Calculated properties

cadmium iron copper oxide Cd₃FeCu₂O₆ (C2/m) | PET-OMat-S (machine-learned potential) (remark: without LO-TO splitting) | highest zone-center phonon: 561 cm-1